First-principles data

Task: estimate the DFT-PBEsol result for Zr substituting for vanadium (next to 1 Rh and 13 V) in RhV<sub>7</sub> (I4/mmm) (substituted fraction x = 1/28).
Answer: mean density of states in a window of roughly ±0.4 eV centred on E<sub>F</sub> 1.022 states/eV per atom

Q: What does DFT-r2SCAN give for a neutral S vacancy (site 1 of 3) in a sheet of Bi5SbS3Te6 (30-atom cell) (remark: doubtful: the cells may differ in a second way, such as a distortion that only some of them made, so their differences needn't come from the stated change)?
A: The valence band maximum below the vacuum level is 5.03 eV.

Q: What does DFT-HSE06 give for ordered Pb<sub>4</sub>Se<sub>1.5</sub>S<sub>1.5</sub> (C2/m)?
A: The calculated band gap is 0.00 eV.

Q: What does PBEsol+D3(BJ) give for AuAg<sub>2</sub>K<sub>3</sub>As<sub>2</sub> (C2/m) (remark: doubtful: it includes the strain energy of another functional's geometry)?
A: The K<sub>3</sub>Au<sub>3</sub>As<sub>2</sub>–K<sub>3</sub>Ag<sub>3</sub>As<sub>2</sub> mixing energy (R-3m endmembers as reference) is -8.227 meV per atom.